Simulation summary

1. AgAuAl$_{2}$STe$_{3}$ (P1): vdW-DF-cx (remark: doubtful: it includes the strain energy of another functional's geometry) ΔE$_{mix}$ vs. P1 Ag$_{2}$Al$_{2}$STe$_{3}$ and P1 Au$_{2}$Al$_{2}$STe$_{3}$ 19.64 meV per atom
2. intermetallic Sc$_{3}$ZnGa$_{2}$ (P4/mmm), neutral Ga antisite on the Zn site (GaZn), 24-atom supercell, elemental reference states: DFT-PBEsol formation energy E$_{f}$ -0.53 eV
3. ordered W$_{0.5}$Mo$_{2.5}$Ir$_{2}$Pt (Pmm2): DFT-r2SCAN unit cell dimension a 2.750 Å, b-axis length 4.450 Å, c-axis lattice parameter 14.59 Å
4. intermetallic CuAgSn$_{8}$ (C222): SOGGA V/N 23.7 Å³ per atom
5. Na4Al2Sc2Te3Se5 (Cm): B3PW91 computed energy band gap 1.52 eV
6. ordered Sn$_{0.125}$Si$_{0.875}$C (R3m): SevenNet-0 (machine-learned potential) bulk elastic modulus 189 GPa
7. Bi$_{2}$SO$_{6}$ (C2/c): DFT-HSE06 V/N 13.3 Å³ per atom
8. intermetallic RuRhAl$_{12}$ (Amm2), neutral Rh antisite on the Al site (RhAl) (next to 10 Al and 1 Ru), 28-atom supercell, elemental reference states: DFT-PBEsol formation energy E$_{f}$ -2.12 eV
9. intermetallic Hf$_{2}$Zr$_{7}$ (P$\bar{6}$2m): DFT-PBEsol density of states within about 0.4 eV of the Fermi energy 1.128 states/eV per atom
10. wurtzite-derived BeSiN$_{2}$, Rh incorporated on the Si sublattice (RhSi), 1-in-8 replacement: DFT-PBEsol total spin moment per cell 1 μ_B, maximum local spin moment 0.396 μ_B
11. AsSeCl (C2/m), sheet, 1 layer: PBEsol+D3 E$_{vac}$ − E$_{VBM}$ 5.86 eV
12. ε-MoO$_{3}$, In incorporated on the Mo sublattice (InMo), 1-in-8 replacement: HISS computed largest energy gap near the Fermi level 3.116 eV, computed occupied-unoccupied gap 3.116 eV, total spin moment per cell 3 μ_B, maximum local spin moment 1.680 μ_B; vs experimental value: undoped MoO3 (α): band gap 3.0 eV (approximate, reported values vary from 2.7 to 3.2 eV)